Calculated properties

Calculations on the reaction SiH2Cl* → SiH2* + Cl* (further dissociation; following SiH2Cl2 → SiH2Cl* + Cl*; the grafted Si is bonded to one Pt of the surface) on clean Pt(111) (1.07 nm² slab cell) with r2SCAN+rVV10 (remark: not checked against measurements; its electronic state is in doubt) yield an energy change of the reaction of 0.06 eV and a reaction energy to the product at the most stable site found of -0.05 eV.
Calculations on *Rh(CH3)(PF3)2 + *H → *Rh(PF3)2 + *CH4 on Rh(100) with rev-vdW-DF2 (remark: this method puts whole depositions too far uphill; a bond is so stretched that an adsorbate may be little more than its pieces; a ligand is bound by another atom than usual) yield a reaction energy E_rxn, non-interacting separate adsorbates of 0.03 eV.
With HSE06-D3(BJ)//r2SCAN+rVV10, we obtain for the reaction C2H5* + H* → C2H6(g) (recombinative desorption) at an adatom and the nearest rest atom (N-C2H5 and In-H) on 2×2-reconstructed InN(0001) with N adatoms and H termination outside the reaction site (1.30 nm² slab cell) (remark: not checked against measurements) an energy change of reaction up to the adsorbed products of 1.59 eV.
With r2SCAN+rVV10, we obtain for the etch step (*N)3SiF + HF(g) + H2O(g) → (*N)2SiF2 + *NH + H2O(g) (HF breaking the Si-N back bond, with H2O as the proton's relay) on β-Si3N4(10-10) with NH2 and NH coverages of 4.5 and 4.5 nm⁻² (periodic slab with a lateral area of 1.32 nm²) (remark: not checked against measurements) an E(separated products) − E(separated reactants) of -0.47 eV and a reaction energy ΔE at the most favourable site found (isolated reactants to isolated products) of -0.69 eV.